r2SCAN+rVV10 predicts that Ge2Bi2STe4 (R3m, rhombohedral) (remark: without LO-TO splitting) has a top zone-centre optical mode of 209 cm^-1.
PBEsol gives LaAlTa2O8 (lanthanum aluminum tantalum oxide) (Imm2, orthorhombic) a lowest optical phonon frequency at Γ (imaginary shown as negative) of 36.26 cm^-1, a one-third of the trace of the high-frequency dielectric tensor of 4.808 and a directionally averaged long-wavelength refractive index of 2.193.
PBEsol predicts that AuCu3 intermetallic (I4/mmm, tetragonal) has a ρ(300 K) of 2.6 μΩ-cm. As measured, AuCu3 (Pm-3m) has a resistivity of 4.6 μΩ cm (ordered, slow cooled from 400 C, before irradiation).
PBEsol gives ZrRuAl intermetallic (P-62m, hexagonal) a lattice parameter a of 7.250 Å, a cell parameter along the c axis of 3.294 Å, a density ρ of 7.287 g/cm^3 and a ⟨dNN⟩ of 2.649 Å.
PBEsol predicts that InGa3SbAs3 (Pm) has an average volume per atom of 25.4 A^3/atom.
PBEsol predicts that Ca4Ru (Pm-3m) has an average DOS within approximately ±0.2 eV of the Fermi level of 0.946 states/eV per atom, a VRH shear modulus G of 14.90 GPa, an E_Hill of 38.17 GPa, a second-order elastic constant C11 of 59.65 GPa, a second-order elastic constant C12 of 13.81 GPa and a second-order elastic constant C44 of 11.09 GPa.
r²SCAN predicts that NiAs-type scandium monotelluride (+3% strain applied along the [11-20] axis) has a lowest optical phonon frequency at Γ (imaginary shown as negative) of 117.8 cm^-1.
PBEsol gives lead hafnate (PbHfO3) (P21/m, monoclinic) an enthalpy of formation of -2.64 eV atom⁻¹.
TM predicts that K2CdO2 (potassium cadmium oxide) (I4/mmm, tetragonal) (remark: doubtful) has a hole conductivity effective mass (directional harmonic mean) of 2.328 m₀.
HSE06 predicts that B1 hafnium mononitride (applied [001]–[110] shear of +1.8%) has a calculated band gap Eg of 0.00 eV. In experiments on unstrained HfN (Fm-3m), the band gap is 0 eV (a metal, no gap).
HSE06 gives Be4CdZn3Te8 (beryllium cadmium zinc telluride) (P3m1, trigonal) a calculated band gap Eg of 2.13 eV.
PET-OMAD-S (machine-learned potential) predicts that Hf2In intermetallic (P63/mmc, hexagonal) has a VRH shear modulus G of 50.82 GPa, an E_Hill of 131.8 GPa, a second-order elastic constant C11 of 185.2 GPa, a second-order elastic constant C12 of 98.72 GPa, a second-order elastic constant C13 of 45.72 GPa and a second-order elastic constant C33 of 223.8 GPa.
PBEsol gives GaB3N3P (R3m, rhombohedral) an average volume per atom of 8.6 A^3/atom.
HSE12s gives WSiO4 (I41md, tetragonal) a calculated band gap Eg of 2.12 eV.
PET-OMat-S (machine-learned potential) gives AlBN2 (P-4m2, tetragonal) an average volume per atom of 8.2 A^3/atom.
r²SCAN gives BeInAlS4 (beryllium indium aluminum sulfide) (I-4, tetragonal) an εs of 8.3.